DFT results

MACE-MPA-0 (machine-learned potential) run on CaCdCo5Zn5 (space group P3m1, trigonal) finished: volume = 15 Å³ per atom